First-principles data

Formula & Symmetry & System & Theory & Remark & Result \\
\hline
ScInO3 & P6_3/mmc & - & WC & doubtful & hole effective mass (harmonic mean over directions) 0.689 mₑ \\
NbGe2 & I4/mmm & biaxial ε∥ = +0.75%, (001) plane & r²SCAN+D3(BJ)-ATM+SOC & - & average volume per atom 16 Å3/atom \\
InScSe2 & P4/mmm & - & RPA@r²SCAN & - & formation energy from the elements -1.1 eV atom⁻¹ \\
Sr4MgZn3Ge4 & Pmm2 & - & GGA-PBEsol & - & density of states N(E) averaged over approximately EF ± 0.4 eV 0.248 states/eV per atom; energy per atom referenced to the Imm2 atomic arrangement 1.011 meV/atom \\
HfNb2Si2C5 & P3m1 & - & HSE & - & density of states N(E) averaged over approximately EF ± 0.2 eV 0.267 states/eV per atom \\
Sr2Ag2SeTeF2 & Cmm2 & - & GGA-PBEsol & - & average volume per atom 21 Å3/atom \\
Ag3Cu2NiSn2 & R3m & at a pressure of 4 GPa & r²SCAN & - & lattice parameter a 4.442 Å; c-axis lattice parameter 22.10 Å; volumetric mass density 9.851 g/cc; mean NN distance 2.625 Å; smallest first-neighbour distance of copper 2.567 Å; longest Cu bond length in the first coordination shell 3.228 Å \\
C14H6Mn2O6 & P-1 & at 1.5 GPa & rVV10 & - & calculated E_gap 2.2 eV \\